[HISS] (N_O + F) near the a-SiO₂/a-InGaZnO₄ interface (model 2), within non-crystalline InGaZnO₄, 6.4 Å from interface no. 1 (remark: one site in one model; a nearby site is lower; a lower state of another sort isn't counted; includes a wider rearrangement of the stack; not checked against measurements): energy released on binding a free F atom, with the defect in charge state +1 both before and after = 3.44 eV